{"formula": "ordered GeSe₀.₂₅S₀.₇₅", "sg": "P1̄", "case": "W incorporated on the Ge sublattice, an ordered alloy, on the 2i site with 3 S neighbours at a mean 2.44 Å", "xc": "r2SCAN+rVV10", "remark": "the spin is unsure", "number of unpaired electrons (q = +1)": 3, "number of unpaired electrons (q = 0)": 2, "number of unpaired electrons (q = -1)": 1, "number of unpaired electrons (q = -2)": 0.0, "W local moment for q = +1 (PAW sphere) [μ_B]": 2.18, "W local moment for q = 0 (PAW sphere) [μ_B]": 1.54}
{"formula": "β-PbF2(111)", "case": "reaction Pb(CH3)* + F* + Al(CH3)3(g) → Pb(CH3)2* + AlF(CH3)2(g) at a top Pb atom (originally bonded to 7 F), 1.35 nm² cell", "xc": "r2SCAN+rVV10", "remark": "not checked against measurements; may include a rearrangement of the surface", "energy change on ligand uptake [eV]": 0.51}
{"formula": "c-In₂O₃", "case": "Cr incorporated on the In sublattice, charge +2, spin 1/2, on the In site with 6 O at a mean 2.19 Å, about C2 symmetry, nucleus: In with 6 O at 2.16 to 2.33 Å, 3.73 Å from the atom with the most spin, mean of 2 alike", "xc": "DD-PBE0 on HSE06 geometries", "remark": "the isotropic part lacks core polarization", "indium-115 isotropic HFC constant [MHz]": 14.6, "axial component of the ¹¹⁵In hyperfine tensor, (A∥ − a_iso)/2 [MHz]": 0.67}
{"formula": "heavily doped Ge (Fd-3m) with O substituting for 1.56% of the host atoms (6.8×10²⁰ cm⁻³)", "case": "periodic array of neutral dopants, at the undoped r2SCAN lattice, site symmetry mm2, no spin-orbit coupling, conduction band edge taken at L", "xc": "TASK on r2SCAN geometries", "remark": "not checked against measurements; another form is close in energy, and other methods may prefer it; its carriers are neither clearly free nor bound; the valence band edge is ill-defined", "valence band edge shift due to doping (lowest split component) [eV]": -0.334, "spectral weight of the lowest VBM-derived level [%]": 14, "doping shift ΔE_v of the second-lowest-energy component of the split VB edge [eV]": -0.174, "spectral weight carried by the second-lowest component of the split valence band maximum [%]": 29, "energy shift with doping of the third-lowest level split from the valence band edge [eV]": -0.024, "spectral weight of the third-lowest level of the split top of the valence band [%]": 28}
{"formula": "Si₀.₅Ge₀.₅(100)-(2×1) at 1 ML H coverage (one H on each dimer atom)", "case": "band of the symmetric C-H stretch of CH3 bonded to N (2 modes per cell) at the reacting site after the step Si-H* + Hf(NEtMe)4 → Si-Hf(NEtMe)3* + HNEtMe, 1.2 nm² cell", "xc": "rev-vdW-DF2", "remark": "one random arrangement of the alloy; the product may have lower forms", "⟨d⟩ of the stretching bonds [angstrom]": 1.111}
{"formula": "vapor-phase reaction of the amidinate Rh(Me-amd)(CO)₂ with HF yielding RhH(Me-amd)F(CO)₂", "case": "Me-amd: N,N'-dimethylacetamidinate", "xc": "transition-state theory with Eckart tunneling on PW6B95-D3(BJ)//ωB97X-D3(BJ)", "remark": "the same calculation in ωB97M-V missed its lab check on rates; may be far slower at low pressure", "log10 of the bimolecular rate constant in cm³/(molecule·s) at 100 °C (high-pressure limit)": -36.7, "log10 of the bimolecular rate constant in cm³/(molecule·s) at 200 °C (high-pressure limit)": -31.8, "log10 of the bimolecular rate constant in cm³/(molecule·s) at 300 °C (high-pressure limit)": -28.5, "log10 of the bimolecular rate constant in cm³/(molecule·s) at 400 °C (high-pressure limit)": -26.1}
{"formula": "fluorinated wurtzite ZnO(10-10), with 11.9 F per nm²", "case": "N atom (bonded to 2 C and Si, and to Zn of the surface) of intact adsorbed SiMe2(NMe2)2, coverage 0.75 per nm²", "xc": "HSE06 ΔSCF on r2SCAN+rVV10 geometries", "remark": "its lab check passed, but had no case like this; the surface is metastable, as it has a lower form; a bond of the surface opens", "binding energy E_b of the nitrogen 1s level with respect to the vacuum level of the surface without adsorbates (calibrated to one measured line) [eV]": 405.76}
{"formula": "α-cristobalite SiO₂(101) surface with 4.9 single silanol groups per nm²", "case": "band of the antisymmetric C-H stretch of CH3 bonded to C (4 modes per cell) at the reacting site after the step O-HfCl3* + iPrOH → O-HfCl2(OiPr)* + HCl (earlier: HfCl4 binds at O-H and loses Cl as HCl), 1.6 nm² cell", "xc": "r2SCAN+rVV10", "remark": "such values missed their lab check in r2SCAN+rVV10; the product may have lower forms", "harmonic frequency ω of the band's lowest-frequency mode [cm-1]": 3094, "harmonic wavenumber of the highest mode in the band [cm-1]": 3113}
{"formula": "amorphous In-Ga-Zn oxide (In:Ga:Zn = 5:1:6)", "case": "Zn atom (neighbours O at 1.92, 1.94, 2.00 and 2.03 Å; nearest metal Zn at 3.05 Å), defect-free, quenched sample 5", "xc": "r2SCAN ΔSCF", "remark": "not checked against measurements; a learned potential made the glass", "Zn 2p XPS binding energy shift vs. the mean over Zn atoms in the defect-free film [eV]": -0.39}
{"formula": "HfO₂(1̄11) (monoclinic, chlorinated surface, 9.2 Cl/nm²)", "case": "ligand transfer Cl* + H(Me2amd) → Me2amd* + HCl (Me2amd = N,N'-dimethylacetamidinate), which hands Me2amd to a top Hf atom (originally bonded to 4 O and 3 Cl), 1.31 nm² cell", "xc": "rev-vdW-DF2//r2SCAN+rVV10", "remark": "not checked against measurements; a far lower form of the product probably exists; a surface atom is also pulled from its site; includes the strain of a crowded layer", "reaction energy before product desorption, relative to the separated reactants [eV]": 1.43}
{"formula": "C-type Y₂O₃", "case": "Fe incorporated on the Y sublattice, charge +1, spin 2, on the Y site with 6 O at a mean 2.28 Å, about Ci symmetry, nucleus: O with 1 Fe at 2.24 Å and 3 Y at 2.24 to 2.29 Å, 2.24 Å from the atom with the most spin, mean of 2 alike", "xc": "PBEsol on HSE06 geometries", "¹⁷O A_iso [MHz]": -11.4, "anisotropic part b of the ¹⁷O hyperfine interaction (A∥ = a_iso + 2b) [MHz]": -4.08, "C_Q(¹⁷O) [MHz]": -2.60, "site spin magnetisation (Voronoi-cell integration) [electrons]": 0.133}
{"formula": "CH₃CHI on Ru(0001) with 3.1 Me-amd nm⁻² preadsorbed", "case": "1.59 nm² cell, Me-amd: N,N'-dimethylacetamidinate", "xc": "rev-vdW-DF2", "net Bader charge of the adsorbate [e]": -0.28, "adsorption-induced work function change [eV]": 0.19, "highest unscaled harmonic adsorbate frequency ω_max [cm-1]": 2998}
{"formula": "clean Ir(111)", "case": "ordered monolayer of the thiol C11H24S (R-SH → RS* + ½ H2, R = undecyl), 3.93 molecules per nm², 1 per cell", "xc": "rev-vdW-DF2", "remark": "not checked against measurements; a thicker slab probably binds a little more strongly", "SAM formation energy per molecule vs the unfunctionalized surface and gas-phase precursor (negative if exothermic) [eV]": -2.68, "reaction energy per unit area relative to the uncoated surface and gas-phase molecules (negative = favorable) [eV/nm²]": -10.5}
{"formula": "interstitial O near the interface of orthorhombic Hf0.5Zr0.5O2(100) on amorphous SiO2", "case": "0.4 Å into the orthorhombic Hf0.5Zr0.5O2 from interface 1, bonded to 1 Hf + 2 O at charge +2, bonded to 1 Hf + 1 Si + 1 Zr at charge -2", "xc": "HSE06", "remark": "one site in one model; a metastable level; the defect moves or rebonds away from this site; this method missed its lab check; includes rebonding", "optical charge transition level from -1 to -2 with respect to the VBM of orthorhombic-phase Hf₀.₅Zr₀.₅O₂, positive upward [eV]": 3.92, "Franck-Condon relaxation energy in charge state -2 after the vertical transition from -1 [eV]": 2.37, "mass-weighted displacement ΔQ between charge states -1 and -2 [amu^½ Å]": 6.5}
{"formula": "β-phase Si₃N₄ (0001) surface with areal densities of 6.0 NH₂/nm² and 6.0 NH/nm²", "case": "band of the scissor of NH2 bonded to Hf (mixed with the scissor of NH2 bonded to Hf and Si; 2 modes per cell) at the reacting site after the step N-HfCl2(NH2)* + NH3 → N-HfCl(NH2)2* + HCl (earlier: HfCl4 binds at N-H and loses Cl as HCl, then NH3 replaces the grafted group's Cl with NH2, releasing HCl), 1.5 nm² cell", "xc": "PBEsol", "remark": "not checked against measurements; the product may have lower forms; rough, from few k-points", "I_IR per cell (in-plane, x + y) [km/mol]": 37}
{"formula": "Si(100)-(2×1), with one Cl on each dimer atom", "case": "F atom (in F2Si; bonded to Si; one of 2 alike) of reacted SiF2 (turned into ClF2Si (with Cl from the slab, on Si)), coverage 0.85 per nm²", "xc": "r2SCAN ΔSCF on r2SCAN+rVV10 geometries", "remark": "not checked against measurements; other products may be lower", "E_B(F 1s) − E_B(F 1s, F bonded to Si in SiF₂ gas) [eV]": -1.48, "F 1s CLS in the initial-state approximation, relative to F bonded to Si in isolated SiF₂ molecules [eV]": 0.39, "core-hole screening part of the F 1s CLS relative to F bonded to Si in an isolated SiF₂ molecule [eV]": -1.87}